With rev-vdW-DF2, we obtain for a sheet of PbSnO2 in P4mm (2 layers) (remark: doubtful) an electron affinity of 4.52 eV.
Calculations on a film with its surfaces parallel to the (110) planes of B1 P1 (about 10 Å thick, with As for the outermost P) with LAK yield an electron affinity of 4.54 eV.
Calculations on the (110) surface of rock-salt SrO (3.6 Å film) with GGA-PBEsol yield an electron affinity of 1.28 eV. As measured, SrO (Fm-3m) has an electron affinity of 1 eV.
Calculations on a film with its surfaces parallel to the (11-20) planes of Al1 B1 N2 (about 9 Å thick (on the ordered crystal's own axes), with Sc for the outermost Al) with GGA-PBEsol yield an electron affinity of 1.29 eV.